formula	space group	system	method	result
Pd8Au2B	Imm2, No. 44	-	r2SCAN	gold electric field gradient (Vzz) 1.50 ×10²¹ V/m²; gold electric field gradient (EFG) asymmetry parameter 0.34; magnitude of the Au quadrupole coupling constant 19.9 MHz; highest Au NQR frequency 10.1 MHz
RbHgBeF6	C2, No. 5	-	r2SCAN	mercury electric field gradient (Vzz) -9.32 ×10²¹ V/m²; mercury electric field gradient (EFG) asymmetry parameter 0.47
Y3AlTiS7	P63, No. 173	-	HSE06	calculated direct band gap 1.13 eV
MgPd2PtO6	Cmmm, No. 65	electron carriers	HSE06 with spin–orbit coupling	maximum PF/τ at 300 K 18 ×10¹⁰ W/(m K² s); maximum PF/τ at 600 K 41 ×10¹⁰ W/(m K² s); maximum PF/τ at 900 K 57 ×10¹⁰ W/(m K² s)
Sc4Mg3Fe	P4/mmm	-	r2SCAN with spin–orbit coupling	magnetocrystalline anisotropy K 0.013 MJ/m³; E_MCA 0.014 meV per magnetic atom
TiTe on AlGaSb2(001)	-	-	r2SCAN	interfacial energy 0.37 J m⁻²
Sr2Pt4P3	I-4m2	-	r2SCAN	lowest plasmon energy ħω_pl 14.60 eV; spectral width of the hyperbolic regime 0.04 eV
ScHfAu2Ga2	P-6m2	197Au Mössbauer spectrum	r2SCAN	electric quadrupole splitting at the gold nucleus 2.05 mm/s; gold electric field gradient (Vzz) 19.4 ×10²¹ V/m²; gold electric field gradient (EFG) asymmetry parameter 0.00
fergusonite LuNbO4	C2/c	W on Nb's site, in the growth that favours it most	r2SCAN with HSE06 band edges	E_form (EF at midgap) -0.93 eV
corundum-type Rh2O3	-	-	r2SCAN	polaron-renormalised hole mass 3.4 m_e
Cs2NiI4	P4/mmm, No. 123	-	r2SCAN+U+rVV10	hole effective mass in the ab plane 1.2 m_e
HfVPd6	P63/mmc, No. 194	-	r2SCAN with spin–orbit coupling	magnetocrystalline anisotropy K 0.021 MJ/m³; E_MCA 0.016 meV per magnetic atom